Simulation summary

With PBEsol+D3(BJ), we obtain for the rhombohedral In4P3As (11-20) surface (R3m) (6.3 Å film) (remark: doubtful: it includes the strain energy of another functional's geometry) a surface energy of 0.93 J/m2.
Calculations on the rhombohedral MgHfN2 (10-10) surface (R-3m) (3.7 Å film) with GAM (remark: doubtful: it includes the strain energy of another functional's geometry) yield a surface energy of 1.70 J/m2.